First-principles data

According to PET-OMat-S (machine-learned potential), a neutral Al vacancy (V_Al) in YGaAl2 (No. 123) (32-atom cell, from the pure elements) has a defect formation energy of 0.94 eV. At the GGA-PBEsol level, a neutral Nb vacancy (site 1 of 5) in Nb14WFe (P4/mmm) (32-atom cell, from the pure elements) shows a defect formation energy of 3.09 eV. At the r²SCAN level, a neutral Nb-on-Zr antisite defect (Nb_Zr) in ordered Hf0.5Zr0.5NbN2 (No. 156) (32-atom cell, from the pure elements) shows a defect formation energy of 1.13 eV. At the r²SCAN+SOC level, a neutral Al-on-Pd antisite in Ta2PdAl3 (P63/mmc) (36-atom cell, from the pure elements) (remark: doubtful: it includes the strain energy of another functional's geometry) shows a defect formation energy of 1.25 eV. According to r²SCAN, a neutral Cl-on-N antisite in Li6NCl3 (P-3m1) (40-atom cell, from the pure elements) has a defect formation energy of 2.20 eV. According to PET-OMat-S (machine-learned potential), a neutral Mn-on-Ti antisite defect (Mn_Ti) in TiMoMn4 (No. 216) (24-atom cell, from the pure elements) has a defect formation energy of 0.70 eV. According to r²SCAN, a neutral O vacancy (V_O) (next to 3 Ga and 2 Mg) in MgGaAlO4 (No. 12) (42-atom cell, from the pure elements) has a defect formation energy of 5.42 eV. According to HSE06+D3(BJ), a neutral Zr vacancy (13-fold site) in Zr3Te2 (I4/mmm) (25-atom cell, Zr-rich) (remark: doubtful: it includes the strain energy of another functional's geometry) has a defect formation energy of 3.33 eV. At the GGA-PBEsol level, a neutral Li-on-Cl antisite defect (Li_Cl) in Cs2LiRhCl6 (No. 164) (30-atom cell, from the pure elements) shows a defect formation energy of 1.50 eV. According to r²SCAN, a neutral In-on-Pt antisite defect (In_Pt) in PtPd2In (No. 123) (32-atom cell, from the pure elements) has a defect formation energy of -0.76 eV. According to r²SCAN, a neutral N vacancy (V_N) in In2Al2NP3 (No. 156) (32-atom cell, from the pure elements) has a defect formation energy of 0.92 eV. At the r²SCAN+D3(BJ) level, a neutral Sb vacancy (V_Sb) in HSbS2 (No. 2) (32-atom cell, from the pure elements) shows a defect formation energy of 2.78 eV.